First-principles data

We ran HSE06 on Ti_La in rubidium lanthanum bismuth sulfide (Rb2LaBiS4) (P2/m) (1-in-4 replacement) and found that its theoretical E_LUMO − E_HOMO is 2.112 eV, its net magnetic moment of the simulation cell (spin only) is 1 Bohr magnetons and its maximum spin magnetic moment on a single atom is 0.905 Bohr magnetons.
When a two-dimensional structure of Zr3TaSe7Te (Cm) (number of layers: 1) is calculated with MACE-MPA-0 (machine-learned potential) (remark: doubtful: it includes the strain energy of another functional's geometry), the E_form is -1.13 eV/atom.
When sodium beryllium phosphide (NaBeP) (P4/nmm) is calculated with PBEsol+D3(BJ) (remark: without LO-TO splitting), the highest-frequency Γ mode without LO–TO splitting is 612 1/cm.
We ran HSE06 on Ba5BiSbO2 (Cm) and found that its theoretical band gap Eg is 1.53 eV.
When a sheet of VPtSe4 is calculated with PBEsol+SOC, the theoretical E_LUMO − E_HOMO is 0.048 eV.
When Nb2W3Mo4 (P-3m1) is calculated with r2SCAN, the V/N is 16.2 Å^3/atom.
When the (100) surface of Ca2Sc2Sb2P (I4/mmm) (4.8 Å film) is calculated with PBEsol, the E_surf is 0.67 J/m².
When the Hf-Fe-Al compound HfFe2Al (Immm) is calculated with OFR2, the DOS within ~0.4 eV of EF is 0.991 states/eV per atom, the spin polarization near the Fermi level is -57.40 % and the maximum spin magnetic moment on a single atom is 0.523 Bohr magnetons.